Calculated properties

Q: What does r2SCAN+SOC give for CaVSi<sub>2</sub>O<sub>6</sub> in C2/c, #15?
A: The orbital moment of V with magnetisation in the [−0.80 0 1] direction is -0.025 μB and the orbital moment of V with magnetisation in the [0.41 0 1] direction is -0.025 μB.

Q: What does r²SCAN give for NbW<sub>5</sub> in Cmmm, #65?
A: The real part ε<sub>1</sub> of the complex permittivity for 633 nm light is -0.99.

Task: estimate the r²SCAN result for PtIn5 in P21/m.
Answer: zz component of the Pt electric-field-gradient tensor in its principal axis system -7.01 ×10²¹ V/m² and quadrupole asymmetry parameter for platinum 0.59

Q: What does r²SCAN give for SrMg3(CO3)4 in R32 (at 600 K)?
A: The κ<sub>L</sub> is 2.2 W/m-K, the monoisotopic lattice thermal conductivity is 2.2 W/m-K, the polycrystalline lattice thermal conductivity (100 nm grain size) is 2.1 W/m-K, the phonon thermal diffusivity is 0.69 mm²/s and the C<sub>v</sub>-weighted anharmonic phonon linewidth as % of frequency is 3.8.

Q: What does HSE give for Sr2YReO6 in P21/c?
A: The calculated minimum direct band gap is 1.61 eV.

Task: estimate the r²SCAN result for CeGa<sub>6</sub> in P4/nbm, #125.
Answer: Ce 5d PDOS per atom integrated over occupied states 2.3, E<sub>F</sub>-referenced center of mass of the occupied Ce 5d partial DOS -2.55 eV, Ce 4f PDOS per atom integrated over occupied states 1.2, E<sub>F</sub>-referenced center of mass of the occupied Ce 4f partial DOS -0.47 eV, Ga 4s PDOS per atom integrated over occupied states 1.0 and E<sub>F</sub>-referenced center of mass of the occupied Ga 4s partial DOS -6.73 eV

Task: estimate the r2SCAN with HSE06 band edges result for Mo substituting for Nb (MoNb) in Nb<sub>2</sub>O<sub>5</sub> in P1, #1 (site 1a at 0.71 0.47 0.0) (remark: further charges may be stable).
Answer: classical barrier height E<sub>b</sub> for nonradiative h⁺ capture at q = 0 1.15 eV

Task: estimate the r2SCAN+rVV10 result for Sr<sub>8</sub>Bi<sub>5</sub>Se in I-4, #82.
Answer: N(E<sub>F</sub>) including spin-orbit coupling 0.39 per eV per atom

Task: estimate the r2SCAN with HSE06 band edges result for Ce substituting for Ba (CeBa) in BaSiN<sub>2</sub> in Cmce, #64 (in the growth that favours it most).
Answer: formation energy at the VBM for charge state +1 -1.36 eV

Q: What does HSE give for a randomly mixed alloy of Sn<sub>0.364</sub>Pb<sub>0.636</sub>S in Fm-3m, #225?
A: The calculated electronic band gap is 0.63 eV.

Task: estimate the HSE06+SOC result for p-type carriers in SrInF<sub>5</sub> in C2/c, #15.
Answer: maximum S²σ/τ at room temperature 23 ×10¹⁰ W/(m K² s), maximum S²σ/τ at 600 K 24 ×10¹⁰ W/(m K² s) and maximum S²σ/τ at 900 K 22 ×10¹⁰ W/(m K² s)

Q: What does r2SCAN+rVV10 give for the 197Au nuclear gamma resonance (NGR) spectrum of BaYAuSe<sub>3</sub> in C2/m, #12?
A: The Mössbauer quadrupole splitting of gold is 1.28 mm/s, the zz component of the Au electric-field-gradient tensor in its principal axis system is 11.9 ×10²¹ V/m² and the quadrupole asymmetry parameter for gold is 0.26.

Task: estimate the r2SCAN+rVV10 and r2SCAN result for BaSnS<sub>3</sub> in Pnma, #62.
Answer: dimensionless Fröhlich hole–phonon coupling constant 1.96, hole polaron binding energy 64 meV and m* (hole polaron) 1.8 m_0

Q: What does r²SCAN give for Pu<sub>3</sub>Pd<sub>4</sub> in R-3, #148?
A: The CIELAB chroma C* is 6.

Task: estimate the r2SCAN+SOC result for LaMnFeP2 in I-4m2.
Answer: MCA constant 0.071 MJ/m³ and anisotropy energy E<sub>ani</sub> 0.019 meV per magnetic atom

Q: What does r2SCAN with HSE06's shift give for Ge<sub>0.38</sub>Sb<sub>0.08</sub>Te<sub>0.54</sub> glass (remark: a learned potential made the glass; this method failed a lab check: Tauc gap, between like materials)?
A: The calculated E<sub>g</sub> (Tauc) is 0.444 eV.

Q: What does r2SCAN with HSE06 band edges give for C substituting for N (CN) in Mg<sub>8</sub>B<sub>5</sub>N<sub>10</sub>I in Imma, #74 (site 16j at 0.14 0.12 0.1)?
A: The unpaired-spin count for q = +1 is 2.

Q: What does r2SCAN with HSE06 band edges give for interstitial Al in rutile SnO2 in P42/mnm (in the growth that favours it most) (remark: further charges may be stable)?
A: The formation energy (E<sub>F</sub> = E<sub>g</sub>/2) is -0.99 eV.

Task: estimate the HSE06+SOC result for p-type carriers in CdO in P6<sub>3</sub>mc, #186.
Answer: maximum S²σ/τ at room temperature 12 ×10¹⁰ W/(m K² s) and maximum S²σ/τ at 900 K 52 ×10¹⁰ W/(m K² s)

Task: estimate the HSE06+SOC result for Se<sub>2</sub>S in P2<sub>1</sub>, #4.
Answer: intrinsic Seebeck coefficient along the direction of highest electrical conductivity at 900 K -378 uV/K and intrinsic Seebeck coefficient along the least conductive principal axis at 900 K 374 uV/K

Task: estimate the r²SCAN result for amorphous Cu72Nb28 (remark: a learned potential made the glass).
Answer: tensile modulus 91.101 GPa

Task: estimate the r²SCAN result for Ti<sub>5</sub>TaCo<sub>6</sub> in Immm, #71.
Answer: spin-wave exchange stiffness D 783 meV Å² and A<sub>exch</sub> 12 pJ/m

Q: What does r2SCAN+SOC give for MnFe<sub>2</sub>Ru in I4/mmm, #139?
A: The orbital moment of Mn for c-axis magnetisation is 0.026 μB, the orbital moment of Fe for c-axis magnetisation is 0.065 μB, the orbital moment of Ru for c-axis magnetisation is 0.020 μB, the Mn orbital moment for magnetization along the a axis is 0.013 μB, the Fe orbital moment for magnetization along the a axis is 0.061 μB and the Ru orbital moment for magnetization along the a axis is 0.007 μB.

Task: estimate the r2SCAN with HSE06 band edges result for Eu substituting for In (EuIn) in In<sub>2</sub>AlN<sub>3</sub> in Cmc2<sub>1</sub>, #36 (in equilibrium with the phases into which the crystal would decompose) (remark: further charges may be stable).
Answer: formation energy (E<sub>F</sub> = E<sub>g</sub>/2) 1.01 eV

Task: estimate the r2SCAN+rVV10 result for MgSnN in C2/m, #12.
Answer: visible light transmittance of a 10 nm film 49 %

Task: estimate the r²SCAN result for Sb<sub>0.1</sub>Te<sub>0.82</sub>Se<sub>0.08</sub> glass.
Answer: total dielectric constant (electronic + ionic) 40.833

Q: What does r2SCAN+rVV10 give for a HfO<sub>2</sub>(010) (Pbca)/Sr<sub>3</sub>P<sub>2</sub>O<sub>8</sub>(01-12) junction?
A: The interfacial dipole is 1.63 eV.

Task: estimate the HSE06+SOC result for In0.5625Ga0.4375As0.125Sb0.875/GaSb on InAs(110).
Answer: VBO (first layer − the second layer) 0.102 eV and calculated energy gap of the first layer 0.262 eV

Q: What does r2SCAN+SOC give for Ti<sub>2</sub>Fe<sub>2</sub>CoPtAl<sub>2</sub> in P-4m2, #115?
A: The Co orbital moment for magnetization along [110] is 0.036 μB, the Pt orbital moment for magnetization along [110] is 0.011 μB, the orbital moment of Co for c-axis magnetisation is 0.034 μB and the orbital moment of Pt for c-axis magnetisation is 0.011 μB.

Q: What does r2SCAN shifted to the HSE06 gap give for KCo<sub>2</sub>Se<sub>2</sub> in I4/mmm, #139?
A: The n<sub>o</sub>(589 nm) is 4.03 and the refractive index at 589 nm for light polarized along c is 2.70.

Task: estimate the r2SCAN+SOC result for Co<sub>2</sub>ZrIn in Fm-3m, #225.
Answer: MCA constant -0.56 MJ/m³ and anisotropy energy E<sub>ani</sub> -0.11 meV per magnetic atom

Q: What does GW (G0W0 from r2SCAN) give for AgCuGa2Se4 in I-4?
A: The calculated electronic band gap is 1.35 eV.